Computed values

When Zn₇Be₅Si₆O₂₄ in P1 (gap: HSE06, wavelength: 266, thickness: 500) is calculated with r2SCAN with independent particles and HSE06's gap, at 266 nm, the refractive index at 266 nm (for photon energies below the direct gap) is 1.74 and the birefringence Δn at 266 nm for a photon energy below the direct gap is 0.020.